[r2SCAN+rVV10] F/TiN(100) with 5.6 F atoms nm⁻² adsorbed on the originally clean surface, reaction HF(g) → F(surface) + 1/2 H2(g), 0.71 nm² cell (remark: not checked against measurements): mean reaction energy (from zero up to this coverage) = -1.72 eV
[LAK on r2SCAN geometries] am-Ga₂O₃, Ga atom (bonded to 5 O; to 4 O without the defect; 3.85 Å from the defect) at interstitial H (charge -1; as a hydroxyl; nearest metals Ga at 2.2 Å, Ga at 2.7 Å, Ga at 3.0 Å, Ga at 3.2 Å and Ga at 3.3 Å) (remark: such values missed their lab check; a learned potential made the glass; metals trap two of the electrons, and in HSE06 such forms are almost never as stable as charge +1; includes a lasting rearrangement of the glass): quadrupole coupling C_Q of ⁷¹Ga = 26.5 MHz
[r²SCAN] low-density a-InGaZnO₄ (ρ = 5.53 g/cm³), O atom (bonded to 2 Ga and 1 Zn; 3.26 Å from the defect) at an O vacancy holding one H (charge +1; as H on metal; the missing O was bonded to 1 In, 1 Ga and 1 Zn; nearest metals Ga at 1.7 Å, Zn at 2.0 Å, In at 2.3 Å, Ga at 2.8 Å and Ga at 3.3 Å) (remark: such values missed their lab check; a learned potential made the glass; includes a lasting rearrangement of the glass; the sign means little, as η is near 1): quadrupole coupling C_Q of ¹⁷O = -4.50 MHz, field-gradient asymmetry η = 0.93
[scalar-relativistic r2SCAN] isolated Rb⁰–Rh⁰ atom pair, lowest electronic state found, the interaction energy over the bare nuclei's repulsion (remark: not checked against measurements): screening function (0.3 Å apart) = 0.126, screening function (0.35 Å apart) = 0.0993, screening function (0.4 Å apart) = 0.0807, screening function (0.45 Å apart) = 0.0641, screening function (0.5 Å apart) = 0.0510, screening function (0.6 Å apart) = 0.0340